Computed values

compound; space group; system; method; result
Cr2Nb3O10; P42/mnm; -; r²SCAN+U; "ρ 5.44 g cm⁻³; formation energy with respect to competing phases 7 meV/atom"
Co2Pt8Be7Ga3; No. 47; without spin polarization; DFT (r2SCAN); cell volume per atom 11.9 A^3/atom
Mg3V7Si5O20; C2/m; (001) surface; r²SCAN+U; surface energy per unit area 1.84 J/m²
LaGaTe3; P-1; -; r²SCAN+rVV10; cell volume per atom 35.0 A^3/atom
TaFeAl2; No. 63; -; DFT (r2SCAN); cell volume per atom 14.8 A^3/atom
HgZnSe2; No. 160; -; r²SCAN+rVV10; "ρ 6.89 g cm⁻³; formation energy with respect to competing phases 43 meV/atom; cohesive energy (E_coh) 2.46 eV/atom"
MgSn2Sb2; P1; -; r²SCAN+rVV10; E_form -0.13 eV/atom
Zr2FeZn; Fm-3m; -; DFT (PBEsol); E_form -0.17 eV/atom
(10-12) Mn3SiB surface; No. 187; -; DFT (r2SCAN); surface energy per unit area 1.79 J/m²
CaFe2(CO3)4; No. 148; -; r²SCAN+U; cell volume per atom 10.7 A^3/atom
MnAlBO5; Pnma; -; r²SCAN+U; calculated direct gap E_g^dir 1.56 eV
Mg3Co2Ru; No. 227; -; DFT (r2SCAN); calculated band gap 0.00 eV